- tetragonal IrOs5Zr2B [I4mm]: time-dependent LDA main peak of electron energy loss by TDDFT 27.3 eV
- antifluorite Li2S [Fm-3m]: time-dependent LDA main peak of electron energy loss by TDDFT 18.2 eV